Simulation summary

| crystal | system | theory | WF [eV] | experiment |
|---|---|---|---|---|
| corundum-type titanium(III) oxide | (0001) facet, 9.3 Å film | r²SCAN | 3.36 | Ti2O3 (R-3c): work function 3.9 eV (single crystal, (10-12) face, UHV cleaved) |